First-principles data

With r2SCAN+rVV10, we obtain for Tm-doped, O-deficient tetragonal ZrO<sub>2</sub> (P42/nmc) with Tm on 12.5% of cation sites and compensating vacancies on 3.12% of O sites (0 GPa, Zr<sub>28</sub>Tm<sub>4</sub>O<sub>62</sub> quasirandom supercell, single configuration) a d<sub>mean</sub>(Tm), bond length of 2.309 Å.